Calculated properties

compound	space group	method	remark	magnetic moment [μB per atom]
Na3ScI6	P-31c	r2SCAN+rVV10	-	0.00
Li2BaHfSi2O8	C2/m, No. 12	DFT-HSE06	-	0.00
CaCo2RhB2	Cmmm, No. 65	DFT-r2SCAN	-	0.00
AgGdTe2	P3m1, No. 156	r2SCAN+rVV10	-	0.00
Rb2MoI2Cl4	I4/mmm, No. 139	r2SCAN+U+rVV10	-	0.00
ZnHfF6	R-3	DFT-PBE	-	0.00
BaZn5P4	R3m, No. 160	r2SCAN+rVV10	-	0.00
AgAu2Zn	Pmmn, No. 59	DFT-r2SCAN	-	0.00
AgNiO2	C2/m, No. 12	DFT-r2SCAN	-	0.25
SrFe2O4	P-31m, No. 162	DFT-r2SCAN	-	0.00
KMnNi2P2	P-3m1, No. 164	DFT-r2SCAN	the magnetic order is undecided	0.00
zabuyelite (Li2CO3)	C2/c	DFT-r2SCAN	-	0.00